First-principles data

| crystal | case | method | remark | thermodynamic threshold (T = 0 K) [eV] |
|---|---|---|---|---|
| gas-phase ion-pair formation e⁻ + 1,3-C4H6 → CH2CHCHCH⁺ (rearranged) + H⁻ + e⁻ | parent molecule: 1,3-butadiene | PBE0-D3(BJ)//ωB97X-D3(BJ) | not checked against measurements | 11.04 |
| dissociative electron attachment to gas-phase TeO producing Te⁻ and O | - | CCSD(T)//ωB97X-D3(BJ) | not checked against measurements | 1.81 |
| the gas-phase ion-pair formation e⁻ + SbF → Sb⁺ + F⁻ + e⁻ | - | r²SCAN-D4//ωB97X-D3(BJ) | not checked against measurements; an atom's spin-orbit lowering may be too small | 9.79 |
| EI fragmentation of gaseous Ir(SiH3) to Ir⁺ (Ir(SiH3) + e⁻ → Ir⁺ + SiH3 + 2e⁻) | - | ωB97M-V//ωB97X-D3(BJ) | not checked against measurements; a ground state's spin is unsure | 11.90 |
| gas-phase dissociative ionization e⁻ + SiMe(OEt)3 → Si(OEt)3⁺ + CH3 + 2 e⁻ | - | r²SCAN-D4//ωB97X-D3(BJ) | not checked against measurements | 9.71 |
| the gas-phase dissociative ionization e⁻ + SI2 → SI + I⁺ + 2 e⁻ | - | CCSD(T)//ωB97X-D3(BJ) | not checked against measurements | 11.78 |
| the gas-phase dissociative electron attachment e⁻ + SiH3(hmds) → SiH3 + hmds⁻ | hmds: bis(trimethylsilyl)amido | r²SCAN-D4//ωB97X-D3(BJ) | not checked against measurements | 1.76 |
| dipolar dissociation (DD) channel e⁻ + GeCl2(OH)2 → Cl⁻ + [GeCl(OH)2]⁺ + e⁻ (gas phase) | - | r²SCAN-D4//ωB97X-D3(BJ) | not checked against measurements | 8.42 |
| gas-phase DEA reaction ReOF + e⁻ → ReO⁻ + F | - | CCSD(T)//ωB97X-D3(BJ) | not checked against measurements; some of this molecule's thresholds have a large triples correction | 4.25 |
| process e⁻ + YCl3(OH2) → YCl2(OH2)⁻ + Cl (DEA, gas phase, product anion as loosely associated fragments) | - | r²SCAN-D4//ωB97X-D3(BJ) | not checked against measurements | 4.99 |
| the gas-phase dissociative electron attachment e⁻ + nPrCHO → CH3CH2CHCHO + H⁻ | parent molecule: butanal | r²SCAN-D4//ωB97X-D3(BJ) | not checked against measurements | 2.87 |
| gas-phase dissociative electron attachment e⁻ + TiPhCl3 → TiCl3 + Ph⁻ | - | PBE0-D3(BJ)//ωB97X-D3(BJ) | not checked against measurements | 1.66 |
| the gas-phase dissociative ionization e⁻ + ZrF4(py) → ZrF4⁺ + pyridine + 2 e⁻ | py: pyridine | B2GP-PLYP-D3(BJ)//ωB97X-D3(BJ) | not checked against measurements | 15.17 |
| gas-phase dissociative ionization e⁻ + AuMe2(PMe3) → AuMe2⁺ + PMe3 + 2 e⁻ | - | ωB97M-V//ωB97X-D3(BJ) | not checked against measurements | 8.52 |
| gas-phase ion-pair formation e⁻ + Pd(PMe3) → Pd⁻ + PMe3⁺ + e⁻ | - | B2GP-PLYP-D3(BJ)//ωB97X-D3(BJ) | not checked against measurements | 9.46 |
| InH2⁻ + AsH3 channel of dissociative attachment to InH2(AsH3) in the gas phase | - | PBE0-D3(BJ)//ωB97X-D3(BJ) | not checked against measurements | -1.02 |